Computed values

Formula	Symmetry	Method	Result
tetragonal Na2Ca2F7	P-4m2, tetragonal	r²SCAN	Ca quadrupolar coupling constant C_Q (absolute value) 0.699 MHz; highest nuclear quadrupole resonance frequency of calcium 0.144 MHz
tetragonal NiPd3Al4	P4/mmm, tetragonal	r²SCAN	Ni-3d N(E_F) per eV per Ni atom 0.47; Pd-4d N(E_F) per eV per Pd atom 0.20; Al-3p N(E_F) per eV per Al atom 0.28